{"formula": "LaCo₂AsN", "sg": "Cmcm, #63", "xc": "DFT-r2SCAN", "electric field gradient (EFG) Vzz at lanthanum nuclei [×10²¹ V/m²]": -9.33, "(Vxx − Vyy)/Vzz at the La site": 0.82, "magnitude of CQ(La) [MHz]": 46.5, "frequency of the uppermost La NQR line [MHz]": 9.25, "electric field gradient (EFG) Vzz at cobalt nuclei [×10²¹ V/m²]": 2.38, "(Vxx − Vyy)/Vzz at the Co site": 0.94}
{"formula": "Pb₄Eu₃BiO₁₄", "sg": "R3̄m, #166", "xc": "DFT-r2SCAN", "electric field gradient (EFG) Vzz at bismuth nuclei [×10²¹ V/m²]": -17.3, "(Vxx − Vyy)/Vzz at the Bi site": 0.00, "magnitude of CQ(Bi) [MHz]": 176, "frequency of the uppermost Bi NQR line [MHz]": 29.4}